compound, space group, observed, theory, result
LuAl(BO3)2, R-3, -, r²SCAN shifted to the HSE06 gap, refractive index n (λ → ∞) 1.75; high-frequency dielectric constant 3.06; 589 nm refractive index 1.76; long-wavelength refractive-index anisotropy 0.055; birefringence at a wavelength of 589 nm 0.057; V_d 76
CoSeO3·H2O, P21/c, -, r²SCAN+U+rVV10 shifted to the HSE06 gap, refractive index n (λ → ∞) 1.81; high-frequency dielectric constant 3.29; 589 nm refractive index 1.85; long-wavelength refractive-index anisotropy 0.149; birefringence at a wavelength of 589 nm 0.159; V_d 37
Pb2ZnO2I2, C2/m, -, r²SCAN+rVV10 shifted to the HSE06 gap, refractive index n (λ → ∞) 2.47; high-frequency dielectric constant 6.11; 589 nm refractive index 2.63; long-wavelength refractive-index anisotropy 0.230; birefringence at a wavelength of 589 nm 0.293; V_d 12
LiPdH2F8, P-1, -, r²SCAN+rVV10 shifted to the HSE06 gap, refractive index n (λ → ∞) 2.10; high-frequency dielectric constant 4.42; 589 nm refractive index 1.69; long-wavelength refractive-index anisotropy 0.700; birefringence at a wavelength of 589 nm 1.939; direct-transition absorption onset at α = 1 × 10⁴ cm⁻¹ 1.70 eV
SrBi4Fe4TiO15, Cm, -, r²SCAN+U shifted to the HSE06 gap, refractive index n (λ → ∞) 2.26; high-frequency dielectric constant 5.10; 589 nm refractive index 2.35; long-wavelength refractive-index anisotropy 0.110; birefringence at a wavelength of 589 nm 0.135; V_d 18
HgGaSBr, P3m1, -, r²SCAN+rVV10 shifted to the HSE06 gap, refractive index n (λ → ∞) 2.49; high-frequency dielectric constant 6.19; 589 nm refractive index 2.84; long-wavelength refractive-index anisotropy 0.034; birefringence at a wavelength of 589 nm 0.145; direct-transition absorption onset at α = 1 × 10⁴ cm⁻¹ 2.26 eV
K5OIBr2, Immm, -, r²SCAN+rVV10 shifted to the HSE06 gap, refractive index n (λ → ∞) 1.64; high-frequency dielectric constant 2.69; 589 nm refractive index 1.67; long-wavelength refractive-index anisotropy 0.011; birefringence at a wavelength of 589 nm 0.014; direct-transition absorption onset at α = 1 × 10⁴ cm⁻¹ 3.12 eV
CaMgSn, P4/nmm, -, r²SCAN shifted to the HSE06 gap, refractive index n (λ → ∞) 4.14; high-frequency dielectric constant 17.1; 589 nm refractive index 5.64; long-wavelength refractive-index anisotropy 0.162; birefringence at a wavelength of 589 nm 1.413; direct-transition absorption onset at α = 1 × 10⁴ cm⁻¹ 0.51 eV
Cs3Ba(PO4)2, C2/m, -, r²SCAN shifted to the HSE06 gap, refractive index n (λ → ∞) 2.89; high-frequency dielectric constant 8.38; 589 nm refractive index 1.83; long-wavelength refractive-index anisotropy 2.587; birefringence at a wavelength of 589 nm 0.338; direct-transition absorption onset at α = 1 × 10⁴ cm⁻¹ 0.46 eV
AgGaCr2O8, P-3, -, r²SCAN shifted to the HSE06 gap, refractive index n (λ → ∞) 2.17; high-frequency dielectric constant 4.72; 589 nm refractive index 2.30; long-wavelength refractive-index anisotropy 0.025; birefringence at a wavelength of 589 nm 0.070; V_d 11
Ca2PbHfO6, P2_1/c, -, r²SCAN shifted to the HSE06 gap, refractive index n (λ → ∞) 2.04; high-frequency dielectric constant 4.18; 589 nm refractive index 2.10; long-wavelength refractive-index anisotropy 0.020; birefringence at a wavelength of 589 nm 0.022; V_d 25
K3Bi2ScTe6, C2/m, -, r²SCAN shifted to the HSE06 gap + spin-orbit coupling, refractive index n (λ → ∞) 3.27; high-frequency dielectric constant 10.7; 589 nm refractive index 3.46; long-wavelength refractive-index anisotropy 0.615; birefringence at a wavelength of 589 nm 0.355; direct-transition absorption onset at α = 1 × 10⁴ cm⁻¹ 1.70 eV
KTl3V2Cl9, C2/m, -, r²SCAN+U+rVV10 shifted to the HSE06 gap, refractive index n (λ → ∞) 2.95; high-frequency dielectric constant 8.69; 589 nm refractive index 2.01; long-wavelength refractive-index anisotropy 2.279; birefringence at a wavelength of 589 nm 0.147; direct-transition absorption onset at α = 1 × 10⁴ cm⁻¹ 0.38 eV
chalcopyrite ZnSiP2, -, "refractive index 3.06 (at 900 nm, in the basal plane, 300 K), electronic permittivity 9.26 (in the basal plane, 300 K, infrared reflectivity), size of the birefringence 0.0065 (at 2066 nm, 77 K)", r²SCAN shifted to the HSE06 gap, refractive index n (λ → ∞) 3.01; high-frequency dielectric constant 9.05; 589 nm refractive index 3.29; long-wavelength refractive-index anisotropy 0.011; birefringence at a wavelength of 589 nm 0.026; direct-transition absorption onset at α = 1 × 10⁴ cm⁻¹ 2.91 eV
Rb5NaO2Se, P4/mmm, -, r²SCAN+rVV10 shifted to the HSE06 gap, refractive index n (λ → ∞) 1.77; high-frequency dielectric constant 3.15; 589 nm refractive index 1.99; long-wavelength refractive-index anisotropy 0.000; birefringence at a wavelength of 589 nm 0.141; direct-transition absorption onset at α = 1 × 10⁴ cm⁻¹ 1.80 eV
Zn3AsBr3, Pm, -, r²SCAN+rVV10 shifted to the HSE06 gap, refractive index n (λ → ∞) 2.19; high-frequency dielectric constant 4.78; 589 nm refractive index 2.32; long-wavelength refractive-index anisotropy 0.028; birefringence at a wavelength of 589 nm 0.083; direct-transition absorption onset at α = 1 × 10⁴ cm⁻¹ 2.80 eV